Calculated properties

Formula	Space group	Case	Theory	Remark	Result
Zn8TeSe7	F-43m	Li-on-Zn substitution, site 16e at 0.62 0.62 0.62	r²SCAN with HSE06 band edges	-	(-/0) CTL above the VBM 0.10 eV; (-/0) CTL below the CBM 2.02 eV
ScSiTe3	P-31m	N-on-Te substitution	HSE06	-	(-/0) CTL above the VBM 0.05 eV; (-/0) CTL below the CBM 1.19 eV
HfInCuS4	Imma	Cu-site vacancy	DD-RSH-CAM	-	(0/+) CTL above the VBM 0.00 eV; (0/+) CTL below the CBM 1.65 eV; (-/0) CTL above the VBM 0.02 eV; (-/0) CTL below the CBM 1.63 eV
Cu2BeSiSe4	I-42m	Si vacancy	HSE06	-	(2-/-) CTL above the VBM 0.70 eV; (2-/-) CTL below the CBM 1.00 eV; (3-/2-) CTL above the VBM 1.24 eV; (3-/2-) CTL below the CBM 0.46 eV; (4-/3-) CTL above the VBM 1.60 eV; (4-/3-) CTL below the CBM 0.11 eV
α-Al2O3	R-3c	Zn on Al's site next to a vacancy of O	r2SCAN	-	(+/2+) CTL above the VBM -0.03 eV; (0/+) CTL above the VBM 2.95 eV; (-/0) CTL above the VBM 3.18 eV
Al2InP3	Cc	In-site vacancy	HSE06	further charges may be stable	(2-/+) CTL above the VBM 1.35 eV; (2-/+) CTL below the CBM 0.97 eV; (3-/2-) CTL above the VBM 1.59 eV; (3-/2-) CTL below the CBM 0.73 eV
Mo2Ag2O7	P-1	Mo-site vacancy, site 2i at 0.33 0.32 0.75	r²SCAN with HSE06 band edges	further charges may be stable	(2-/-) CTL above the VBM 1.36 eV; (2-/-) CTL below the CBM 1.73 eV; (5-/2-) CTL above the VBM 2.35 eV; (5-/2-) CTL below the CBM 0.73 eV; (6-/5-) CTL above the VBM 2.75 eV; (6-/5-) CTL below the CBM 0.33 eV
Si2ON2	Cmc21	O vacancy	HSE06	further charges may be stable	(0/2+) CTL above the VBM 1.30 eV; (0/2+) CTL below the CBM 5.28 eV; (-/0) CTL above the VBM 5.73 eV; (-/0) CTL below the CBM 0.86 eV; (2-/-) CTL above the VBM 6.44 eV; (2-/-) CTL below the CBM 0.15 eV
ZrSe3	P21/m	As on Se's site, site 2e at 0.61 0.25 0.83	r²SCAN+rVV10 with HSE06 band edges	-	(0/+) CTL above the VBM 0.04 eV; (0/+) CTL below the CBM 1.00 eV; (-/0) CTL above the VBM 0.50 eV; (-/0) CTL below the CBM 0.54 eV
monoclinic HfO2	P2_1/c	F interstitial paired with a Mg-on-Hf substitution	r2SCAN	Mg_Hf–F_i(-1) can rearrange into a lower defect; Mg_Hf–F_i can rearrange into a lower defect	(3-/-) CTL above the VBM 1.31 eV
TaGaSr2O6	I4/m	Ta-site vacancy	r²SCAN with HSE06 band edges	-	(5-/4-) CTL above the VBM 1.98 eV; (5-/4-) CTL below the CBM 3.69 eV
orthorhombic Cu8SiSe6	-	F-on-Se substitution, site 2a at 0 0.5 0.61	r²SCAN with HSE06 band edges	By its imaginary polar vibration the perfect crystal would distort at 0 K, and these numbers are for the undistorted form	(-/+) CTL above the VBM 1.16 eV; (-/+) CTL below the CBM 0.14 eV